Q: What does PET-OMat-S (machine-learned potential) give for monoclinic Al3In5N8 (C2/m, monoclinic) (C2/m order with 50% unlike pairs)?
A: The formation enthalpy is -0.17 eV atom⁻¹.

Q: What does rev-vdW-DF2 give for tetragonal LiKTe (P4/nmm, tetragonal) (+3% biaxial strain in the (001) plane)?
A: The electron effective mass is 0.21 mₑ.

Q: What does PBE give for tetragonal LiNaI6O16 (P-4, tetragonal) (+1.6% biaxial strain in the (100) plane, other dimensions held) (remark: doubtful)?
A: The electron effective mass is 1.28 mₑ.

Task: estimate the LAK result for BaMgTe4 (P21/c).
Answer: harmonic average of the effective mass of holes over crystal directions 0.583 mₑ

Task: estimate the PW91 result for Mg2Zn2S3Se (Amm2) (-2% biaxial strain in the (100) plane).
Answer: calculated minimum direct energy gap 2.189 eV

Q: What does r2SCAN+rVV10 give for WZrS2Te2 (Pm)?
A: The N(E) within ~0.4 eV of E_F is 0.283 states/eV per atom.

Task: estimate the PBE result for monoclinic Pb3Fe8Ho (C2/c, monoclinic).
Answer: unit-cell parameter a 6.958 Å, unit-cell parameter b 15.92 Å, c 7.936 Å and conventional unit cell angle β 114.5 °

Q: What does WC give for D03 Fe3Ga (Fm-3m) (at 5 GPa)?
A: The magnetization M is 1.45 Bohr magnetons per atom.

Q: What does PBEsol give for monoclinic Ni3PdRu4Si4 (Pm, monoclinic) (-0.5% uniaxial strain along [010])?
A: The N(E) within ~0.4 eV of E_F is 0.715 states/eV per atom, the energy relative to the unstrained structure is 0.272 meV/atom and the σ_uniaxial (tensile > 0) is -1.321 GPa.

Q: What does r2SCAN give for VReS4 (P-3m1)?
A: The magnetization M is 0.17 Bohr magnetons per atom.

Task: estimate the HSE06 result for tetragonal LiKSe (P4/nmm, tetragonal).
Answer: calculated minimum direct energy gap 3.659 eV

Task: estimate the PBE result for trigonal Al10MoW (P312, trigonal) (+1% biaxial strain in the (10-10) plane).
Answer: calculated band-gap energy 0.00 eV

Q: What does PBEsol give for Sc4AlN5 (Immm) (+4.5% biaxial strain in the (001) plane, other dimensions held)?
A: The calculated band-gap energy is 0.16 eV.

Q: What does MEAM (force field) give for orthorhombic Ni2FeMn (Imm2, orthorhombic) (+0.5% biaxial strain in the (001) plane)?
A: The energy relative to the unstrained structure is 0.367 meV/atom and the average in-plane stress (tensile positive) is 1.019 GPa.

Q: What does LDA give for rhombohedral As (-1.2% uniaxial strain along [1-100])?
A: The energy relative to the unstrained structure is 0.994 meV/atom and the σ_uniaxial (tensile > 0) is -1.239 GPa.

Q: What does r2SCAN give for tetragonal Sn2Ge2Se3Te (P4/mmm, tetragonal) (at 1 GPa)?
A: The unit-cell parameter a is 5.877 Å, the c is 5.935 Å, the mass per unit volume is 6.052 g/cm^3, the mean nearest-neighbor separation is 2.939 Å, the shortest Se nearest-neighbour distance is 2.939 Å and the maximum distance from Se to its first-shell neighbors is 2.968 Å.